C16H6O8Pb2 (space group C2/m)
functional: r²SCAN+rVV10
C 2p electron count per atom (filled states): 2.6
DOS-weighted average of E − E<sub>VBM</sub> over occupied C 2p states: -5.17 eV
O 2p electron count per atom (filled states): 4.7
DOS-weighted average of E − E<sub>VBM</sub> over occupied O 2p states: -3.61 eV

HgSiPH (space group P3m1)
functional: r²SCAN+rVV10
Hg 5d electron count per atom (filled states): 10
DOS-weighted average of E − E<sub>VBM</sub> over occupied Hg 5d states: -5.28 eV
Si 3p electron count per atom (filled states): 2.5
P 3p electron count per atom (filled states): 3.7
DOS-weighted average of E − E<sub>VBM</sub> over occupied P 3p states: -3.41 eV
H 1s electron count per atom (filled states): 1.1

PbAc2I2 (space group R-3m)
functional: r²SCAN+rVV10
Pb 6s electron count per atom (filled states): 1.4
DOS-weighted average of E − E<sub>VBM</sub> over occupied Pb 6s states: -7.66 eV
Pb 6p electron count per atom (filled states): 3.2
DOS-weighted average of E − E<sub>VBM</sub> over occupied Pb 6p states: -0.74 eV
Ac 6d electron count per atom (filled states): 1.9
Ac 5f electron count per atom (filled states): 0.3

SrPd2P3 (space group P21/c)
functional: r²SCAN
Pd 4d electron count per atom (filled states): 9.1
DOS-weighted average of E − E<sub>VBM</sub> over occupied Pd 4d states: -3.53 eV
P 3p electron count per atom (filled states): 3.8
DOS-weighted average of E − E<sub>VBM</sub> over occupied P 3p states: -3.47 eV

Ti<sub>4</sub>C<sub>2</sub>P (space group Cmcm)
functional: r²SCAN
Ti 3d electron count per atom (filled states): 2.9
centroid of the occupied Ti 3d PDOS (E<sub>F</sub> = 0): -2.55 eV
C 2p electron count per atom (filled states): 3.4
centroid of the occupied C 2p PDOS (E<sub>F</sub> = 0): -3.41 eV
P 3p electron count per atom (filled states): 3.9
centroid of the occupied P 3p PDOS (E<sub>F</sub> = 0): -4.23 eV

ZnCrPuO<sub>6</sub> (space group P-31c)
functional: r²SCAN+U
Pu 5f electron count per atom (filled states): 4.7
DOS-weighted average of E − E<sub>VBM</sub> over occupied Pu 5f states: -2.69 eV
O 2p electron count per atom (filled states): 4.7
DOS-weighted average of E − E<sub>VBM</sub> over occupied O 2p states: -3.38 eV

CaNi<sub>2</sub>GeP (space group I4mm)
functional: r²SCAN
Ni 3d electron count per atom (filled states): 8.9
centroid of the occupied Ni 3d PDOS (E<sub>F</sub> = 0): -2.21 eV
Ge 4s electron count per atom (filled states): 1.6
centroid of the occupied Ge 4s PDOS (E<sub>F</sub> = 0): -9.18 eV
Ge 4p electron count per atom (filled states): 3.3
centroid of the occupied Ge 4p PDOS (E<sub>F</sub> = 0): -3.58 eV

BaPd<sub>5</sub>P<sub>3</sub> (space group Cmcm)
functional: r²SCAN
Ba 5p electron count per atom (filled states): 6.0
centroid of the occupied Ba 5p PDOS (E<sub>F</sub> = 0): -13.63 eV
Pd 4d electron count per atom (filled states): 9.2
centroid of the occupied Pd 4d PDOS (E<sub>F</sub> = 0): -3.60 eV
P 3p electron count per atom (filled states): 3.7
centroid of the occupied P 3p PDOS (E<sub>F</sub> = 0): -4.34 eV

TlInMo<sub>2</sub>O<sub>8</sub> (space group Pnma)
functional: r²SCAN
Tl 6s electron count per atom (filled states): 1.9
DOS-weighted average of E − E<sub>VBM</sub> over occupied Tl 6s states: -1.80 eV
Tl 6p electron count per atom (filled states): 0.4
DOS-weighted average of E − E<sub>VBM</sub> over occupied Tl 6p states: -2.26 eV
In 5s electron count per atom (filled states): 0.5
DOS-weighted average of E − E<sub>VBM</sub> over occupied In 5s states: -5.37 eV

Ba<sub>6</sub>Au<sub>2</sub>As (space group Pnnm)
functional: r²SCAN
Ba 5p electron count per atom (filled states): 6.0
centroid of the occupied Ba 5p PDOS (E<sub>F</sub> = 0): -14.53 eV
Au 5d electron count per atom (filled states): 9.9
centroid of the occupied Au 5d PDOS (E<sub>F</sub> = 0): -4.75 eV
As 4s electron count per atom (filled states): 1.9
centroid of the occupied As 4s PDOS (E<sub>F</sub> = 0): -9.79 eV

Au<sub>3</sub>Bi<sub>2</sub>Sb (space group Cmcm)
functional: r²SCAN+rVV10
Sb 5s electron count per atom (filled states): 1.9
centroid of the occupied Sb 5s PDOS (E<sub>F</sub> = 0): -9.45 eV
Sb 5p electron count per atom (filled states): 3.4
centroid of the occupied Sb 5p PDOS (E<sub>F</sub> = 0): -3.63 eV

SrY<sub>3</sub>Mg<sub>4</sub> (space group P4/mmm)
functional: r²SCAN
Y 4d electron count per atom (filled states): 2.5
centroid of the occupied Y 4d PDOS (E<sub>F</sub> = 0): -1.04 eV

Ta<sub>2</sub>O<sub>3</sub>(SeO<sub>4</sub>)<sub>2</sub> (space group R-3m)
functional: r²SCAN+rVV10
Ta 5d electron count per atom (filled states): 2.3
DOS-weighted average of E − E<sub>VBM</sub> over occupied Ta 5d states: -3.88 eV
Se 4p electron count per atom (filled states): 1.4
DOS-weighted average of E − E<sub>VBM</sub> over occupied Se 4p states: -5.69 eV
O 2p electron count per atom (filled states): 4.9
DOS-weighted average of E − E<sub>VBM</sub> over occupied O 2p states: -2.37 eV

LaY2Ni4Ga2 (space group C2/m)
functional: r²SCAN
Ni 3d electron count per atom (filled states): 8.9
centroid of the occupied Ni 3d PDOS (E<sub>F</sub> = 0): -1.99 eV
Ga 4s electron count per atom (filled states): 1.2
centroid of the occupied Ga 4s PDOS (E<sub>F</sub> = 0): -7.08 eV
Ga 4p electron count per atom (filled states): 2.6
centroid of the occupied Ga 4p PDOS (E<sub>F</sub> = 0): -2.73 eV

C<sub>12</sub>H<sub>8</sub>F<sub>2</sub>N<sub>2</sub>O<sub>2</sub> (space group P-1)
functional: r²SCAN+rVV10
C 2p electron count per atom (filled states): 2.5
DOS-weighted average of E − E<sub>VBM</sub> over occupied C 2p states: -5.59 eV
H 1s electron count per atom (filled states): 0.6
DOS-weighted average of E − E<sub>VBM</sub> over occupied H 1s states: -6.62 eV
O 2p electron count per atom (filled states): 4.6
DOS-weighted average of E − E<sub>VBM</sub> over occupied O 2p states: -5.22 eV

thallium cerium iodide (Tl3CeI7) (space group Cm, No. 8)
functional: r²SCAN+rVV10
I 5p electron count per atom (filled states): 5.2
DOS-weighted average of E − E<sub>VBM</sub> over occupied I 5p states: -1.70 eV